Li₃Na₃Sb₂ [P6̄m2]; DFT-PBEsol; hole effective mass (harmonic mean over directions): 0.316 m0; shear modulus (VRH average): 12.81 GPa; Young's modulus E in the Hill approximation: 32.66 GPa; maximum zone-centre phonon frequency ω_max of the modelled cell: 312.8 cm^-1; Hill-averaged Poisson ratio: 0.275; polycrystalline P-wave velocity: 3.819 km/s
BaGeF₆ [R3̄m]; DFT-PBEsol; elastic stiffness constant C33: 125.5 GPa; elastic stiffness constant C44: 19.45 GPa; Hill-averaged Poisson ratio: 0.306; polycrystalline P-wave velocity: 4.354 km/s; transverse acoustic velocity v_T in polycrystalline form: 2.304 km/s; Debye temperature Θ_D from the average sound velocity: 320.6 K
Zn₂Li₃ [R3̄m]; DFT-PBEsol; (ρλ)_c: 15.34 10⁻¹⁶ Ω m²
niningerite (MgS), at p = 15 GPa; GW (G0W0@PBE); theoretical E_g: 4.59 eV
Hf2TaC2N [P-3m1]; PET-OMAD-S (machine-learned potential); elastic stiffness constant C44: 208.7 GPa; Hill-averaged Poisson ratio: 0.232; polycrystalline P-wave velocity: 5.956 km/s; transverse acoustic velocity v_T in polycrystalline form: 3.521 km/s; Debye temperature Θ_D from the average sound velocity: 514.5 K
TaMoN [R3m]; DFT (r2SCAN); theoretical E_g: 0.00 eV
BaCuAs [P6̄m2]; MS2; mean atomic volume: 24.7 Å³/atom
MgAgAs-type SnAuSc, at p = 0.5 GPa; DFT-PBEsol; cell length a: 6.410 Å; ρ: 9.094 g/cm3; mean nearest-neighbor separation: 2.776 Å; minimum first-shell coordination distance d_min of Au: 2.776 Å; distance from Au to its farthest first-shell neighbor: 2.776 Å; (V − V_0)/V_0: -0.464 % [measured: SnAuSc (MgAgAs type, F-43m) at ambient pressure: a = 6.419 Å]